According to SevenNet-l3i5 (machine-learned potential), SnCu2AgSe4 (I-42m) has a volume per atom of 24.8 Å^3/atom.
According to r2SCAN+D3(BJ), C12H12Br2Cl2AgN2 (P-1) has a volume per atom of 12.3 Å^3/atom.
According to HSE06, CoB2O4 (C2/c) (spins parallel) has a max. atomic spin moment m_s of 2.720 μ_B.
At the r2SCAN+SOC level, Sn3Ru2La3 (C2/m) shows a mean density of states in a window of roughly ±0.2 eV centred on E_F of 0.551 states/eV per atom.
According to PET-MAD-S 1.6 (machine-learned potential), Ga2Al4N3P3 (P3m1) has a lowest zone-centre optic mode frequency (negative when imaginary) of 64.76 cm^-1.
At the PET-OMat-S (machine-learned potential) level, SrMgNiPdSi2 (P21/m) shows a volume per atom of 18.7 Å^3/atom.
At the r2SCAN level, Cr3FeCo4 (P2/m) shows a calculated density of 8.992 g/cm^3, a mean nearest-neighbour distance of 2.391 angstrom, a cell length a of 5.819 angstrom, a b-axis length of 4.877 angstrom, a lattice constant c of 5.847 angstrom and an interaxial angle β in the conventional cell of 95.01 degrees.
According to rSCAN, MgAu4Ca5 (P4/mmm) (remark: doubtful: it includes the strain energy of another functional's geometry) has an E_f of -0.67 eV per atom.
According to r2SCAN, PtFr2F5 (P4/mmm) has a calculated density of 6.522 g/cm^3, a mean nearest-neighbour distance of 2.326 angstrom, a cell length a of 6.486 angstrom, a lattice constant c of 4.455 angstrom and an average distance from the Pt site to its 6 nearest neighbors of 2.070 angstrom.
At the HLE17 level, ZnCdSeTe (P4/nmm) shows a mean density of states in a window of roughly ±0.2 eV centred on E_F of 0.247 states/eV per atom.
At the r2SCAN level, Ti6C5S (C2/m) (at 9 GPa) shows a volume per atom of 10.6 Å^3/atom.
At the LDA level, C16H11IO (P1) shows a directionally averaged hole effective mass (harmonic mean) of 2.201 mₑ.
According to r2SCAN+D3(BJ), C10H8Cl2F2N2Pt (P-1) (remark: without LO-TO splitting) has a highest optical phonon frequency at Γ of 3235 cm^-1.
According to SCAN, InPSTe2 (Imm2) (at 2 GPa) has a theoretical E_gap of 0.00 eV.
According to SevenNet-l3i5 (machine-learned potential), Fe7Mn (Fm-3m) has an E_f of 0.02 eV per atom.
According to LDA, WSc3N4 (P2/c) (remark: doubtful: it includes the strain energy of another functional's geometry) has an E_f of -2.20 eV per atom.